{"formula": "Sr3Pt intermetallic", "sg": "P312", "case": "Au_Pt, 1 in 6", "xc": "PBEsol", "density of states within about 0.4 eV of the Fermi level [states/eV per atom]": 0.646}
{"formula": "Np2Pd2In intermetallic", "sg": "P4/mbm", "xc": "PBEsol+SOC", "remark": "not the ground state", "density of states within about 0.4 eV of the Fermi level [states/eV per atom]": 2.409, "largest spin moment on one atom [μB]": 3.234, "largest orbital moment on one atom, in size [μB]": 3.472}
{"formula": "Ga2SeTe2", "sg": "Cc", "xc": "r2SCAN", "formation energy [eV/atom]": -0.50}
{"formula": "Mg3Hg2Se5", "sg": "I-4m2", "case": "(100) surface, 6.4 Å film", "xc": "HISS", "calculated band gap [eV]": 2.17}
{"formula": "lead zirconium titanium oxide (Pb2ZrTiO6)", "sg": "R3m", "case": "Sb_Pb (site 2 of 2), 1 in 8", "xc": "r2SCAN+rVV10", "substitution energy [eV]": 2.16}
{"formula": "(11-20) La2Pt2SbP surface", "sg": "P3m1", "case": "8.8 Å film", "xc": "r2SCAN+SOC", "electron affinity [eV]": 3.64}
{"formula": "indium niobium oxide (InNbO3)", "case": "ultrathin sheet", "xc": "r2SCAN", "lattice constant a [Å]": 5.293, "height between the outermost atoms [Å]": 5.051}
{"formula": "Ag7Cu intermetallic", "sg": "Cmmm", "xc": "EAM (force field)", "shear modulus (Hill average) [GPa]": 29.52, "Young's modulus (Hill average) [GPa]": 81.23, "Poisson's ratio (Hill average)": 0.376, "longitudinal speed of sound in a polycrystal [km/s]": 3.792, "transverse speed of sound in a polycrystal [km/s]": 1.690, "elastic Debye temperature [K]": 223.3}
{"formula": "CuAl3 intermetallic", "sg": "I4/mmm", "case": "Cd_Al (site 1 of 2), 1 in 24", "xc": "r2SCAN+SOC", "substitution energy [eV]": 0.59}
{"formula": "Ta4Nb5 intermetallic", "sg": "P-3m1", "case": "(10-10) face, 12.0 Å film", "xc": "PBEsol", "work function [eV]": 3.93}
{"formula": "Cu2SiSSe2", "sg": "Cmc2_1", "xc": "SOGGA11", "calculated widest gap near the Fermi level [eV]": 0.684, "calculated gap between filled and empty levels [eV]": 0.684}
{"formula": "In3Al2N4As", "sg": "R3m", "xc": "PBEsol", "elastic Debye temperature [K]": 369.1}
{"formula": "molybdenum rhodium tin germanide (Mo2Rh12SnGe)", "sg": "I4/mmm", "xc": "PBEsol", "density of states within about 0.4 eV of the Fermi level [states/eV per atom]": 0.715, "energy of mixing from MoRh6Sn and MoRh6Ge in the P4/mmm structure [meV/atom]": 6.669}
{"formula": "Gd2Nb2PO7", "sg": "P1", "case": "middle pair", "xc": "r2SCAN", "net spin moment of the cell [μB]": 28, "largest spin moment on one atom [μB]": 6.753}
{"formula": "Sr3Bi2 intermetallic", "sg": "P-3m1", "case": "(11-20) face, 5.6 Å film", "xc": "r2SCAN+SOC", "electron affinity [eV]": 2.68}
{"formula": "Mg5Au6Ga intermetallic", "sg": "C2/m", "xc": "HSE06", "remark": "doubtful", "density of states within about 0.4 eV of the Fermi level [states/eV per atom]": 0.266}
{"formula": "TaNbInC", "sg": "P-6m2", "case": "(11-20) surface, 6.3 Å film", "xc": "HISS", "work function [eV]": 3.80}
{"formula": "BaZrO3", "sg": "I4/mcm", "case": "C substituting for O (6-fold site), 1 in 24", "xc": "r2SCAN+rVV10", "net spin moment of the cell [μB]": 2, "largest spin moment on one atom [μB]": 1.161}
{"formula": "USeO5", "sg": "P21/m", "case": "sheet, 2 layers", "xc": "r2SCAN+D3(BJ)-ATM", "electron affinity [eV]": 4.94}
{"formula": "lutetium copper silicide (LuCuSi)", "sg": "P6_3/mmc", "case": "Y_Lu, 1 in 8", "xc": "HSE06", "substitution energy [eV]": -0.18}
{"formula": "cobalt zirconium silicide (Co2ZrSi2)", "sg": "I4/mmm", "case": "Ag_Zr, 1 in 5", "xc": "PBEsol", "substitution energy [eV]": 3.76}
{"formula": "Ti2Ag intermetallic", "sg": "I4/mmm", "xc": "PBEsol", "density of states within about 0.2 eV of the Fermi level [states/eV per atom]": 0.723, "mean Fermi velocity [10⁵ m/s]": 3.320}
{"formula": "Na4CdAs2", "sg": "R-3m", "case": "(11-20) surface, 5.1 Å film", "xc": "HSE06", "calculated band gap [eV]": 1.16}
{"formula": "hafnium zirconium vanadium nitride (Hf2Zr2VN5)", "sg": "C2/m", "case": "(100) face, 13.7 Å film", "xc": "HSE06", "remark": "doubtful", "work function [eV]": 4.05}